Calculated properties

crystal	system	theory	remark	work function of the uncoated surface [eV]
adsorbate-free Ag(111) surface	ordered monolayer of the amine C4H11N (R-NH2 → RNH2*, R = butyl), Γ = 5.56 molecules nm⁻², 2/cell	rev-vdW-DF2	not checked against measurements	4.77
adsorbate-free Ti(0001) surface	ordered monolayer of the thiol C4H10S (R-SH → RS* + ½ H2, R = butyl), Γ = 4.49 molecules nm⁻², 1/cell	BEEF-vdW on rev-vdW-DF2 geometries	not checked against measurements; r2SCAN+rVV10's magnetism here may be an artefact	4.53